Task: estimate the HSE06 ΔSCF on r²SCAN+rVV10 geometries result for a surface Hf atom (bonded to 5 O and N, and to F of the adsorbate; 1.2 Å below the adsorbate-free surface's top heavy atom) beside intact adsorbed MoF6 on aminated monoclinic HfO₂(001) slab with 3.8 NH₂ and 3.8 OH per nm², both in bridge sites (coverage 0.95 per nm²) (remark: its lab check passed, but had no case like this; the surface is metastable, as it has a lower form; at best metastable, as a reacted form is lower; less sure for a transition metal in a compound).
Answer: binding energy offset of the hafnium 4f7/2 photoemission peak from the substrate's own peak -0.12 eV